Calculated properties

## BaPbSnO4 (Cmcm, no. 63)
GGA-PBEsol results
remark: without LO-TO splitting
highest zone-center phonon: 727 cm-1